DFT results

When Co5Pd3 (space group P4/nmm, no. 129) is calculated with r2SCAN meta-GGA, the cell volume per atom is 13 Å³ per atom. We ran r2SCAN+rVV10 on ScAl4Bi4 (space group P2/m) (no spin) and found that its cell volume per atom is 26 Å³ per atom. When Zr6AlGe (space group Cm, no. 8) is calculated with r2SCAN meta-GGA, the cell volume per atom is 21 Å³ per atom. We ran r2SCAN+rVV10 on MnRh3Sb4 (space group C2/c) and found that its cell volume per atom is 19 Å³ per atom. When Ta3O4N (space group P3c1, no. 158) is calculated with r2SCAN meta-GGA, the cell volume per atom is 12 Å³ per atom. When Nb10V14GaSn7H2 (space group Pmm2, no. 25) is calculated with r2SCAN meta-GGA, the cell volume per atom is 16 Å³ per atom. When Au2RuO5 (space group Pnnm) is calculated with r2SCAN meta-GGA, the cell volume per atom is 14 Å³ per atom. When K2TaNb3O11 (space group P1, no. 1) is calculated with r2SCAN meta-GGA, the cell volume per atom is 13 Å³ per atom.